DFT results

SrCa2Pt (Cmcm) by DFT-r2SCAN → total solar absorptance of a smooth, flat surface 39 %, negative of the ratio of the real to the imaginary part of the permittivity at 633 nm 0.77, reflectivity R(λ = 633 nm) 62 %, visible light transmittance of a film 10 nm thick 50 %, absolute reflectance anisotropy between polarizations at 633 nm 9 points, mean imaginary relative permittivity ε″ due to interband transitions in the 800–2500 nm range 31.6
SbI3Br2Cl6 (P-1) by r²SCAN+rVV10 → calculated energy band gap 1.3 eV
CaAcRuIr3 (R3m) by DFT-PBE → atomic volume 19 A^3/atom
Ra2BiAcO6 (Fm-3m) by r²SCAN+rVV10 → magnetization M 0.0 Bohr magnetons per atom
NaLaCu2P2 (P-3m1) by DFT-r2SCAN → E_f -0.8 eV atom⁻¹
CsCu4S3 (P4/mmm), element: Cu by r²SCAN, harmonic → min ω_opt(Γ) (r2SCAN, < 0 if imaginary) 50 cm^-1, highest zone-centre mode frequency from r²SCAN, neglecting LO–TO splitting 285 cm^-1, softest cell-doubling zone-boundary phonon in r2SCAN (imaginary frequencies given as negative) 30 cm^-1, frequency of the leading phonon instability in r²SCAN (negative, 0 if no mode is unstable) 0 cm^-1, maximum phonon frequency (r2SCAN) 306 cm^-1, mean vibrational frequency from the r²SCAN functional 143 cm^-1
LiNiGa2 (Fm-3m) by DFT-PBE → ωp,min over all directions 6.95 eV, maximum directional plasma frequency ωp,max 6.95 eV, root mean square Fermi velocity 9.65 10⁵ m/s, ρ × λ 10.1 10⁻¹⁶ Ω m², ρλ along the best axis 10.1 10⁻¹⁶ Ω m², ρ0λ along the worst transport axis 10.1 10⁻¹⁶ Ω m²
TlCa2SbSe4 (Cmmm) by rev-vdW-DF2 → E_f -1.2 eV atom⁻¹
AuZnIn (F-43m) by DFT-r2SCAN → atomic volume 21 A^3/atom
Ag4CuI4Br (I-4) by DD-r²SCANH with spin-orbit coupling → calculated energy band gap 2.8 eV
ordered Cs0.5Li1.5Bi (P6_3/mmc) by BEEF-vdW → E_f -0.4 eV atom⁻¹
Na2CoAlO4 (P2/m), start: r²SCAN by GW (G₀W₀@r²SCAN) → calculated energy band gap 3.4 eV